Within DFT (PBEsol), tetragonal perovskite PbTiO₃ (+1.5% uniaxial strain along [110], other dimensions held) is found to have an energy relative to the unstrained cell of 2.257 meV/atom and a uniaxial stress, positive in tension of 3.874 GPa.
Within SevenNet-0 (machine-learned potential), Mn₂RhB₂ [Cmmm] (+4.5% shear strain between [010] and [001]) is found to have an energy relative to the unstrained cell of 1.943 meV/atom and a shear stress of 1.465 GPa.
Within r2SCAN+D3(BJ)-ATM, SrSnF₆ [P312] (+5.4% shear strain between [11-20] and [1-100]) is found to have an energy relative to the unstrained cell of 0.863 meV/atom and a shear stress of 0.311 GPa.
Within PET-OMAD-S (machine-learned potential), SnGeSi₆ [P4̄2m] (+1.2% biaxial strain in the (001) plane) is found to have an energy relative to the unstrained cell of 2.301 meV/atom and a mean in-plane stress, positive in tension of 1.388 GPa.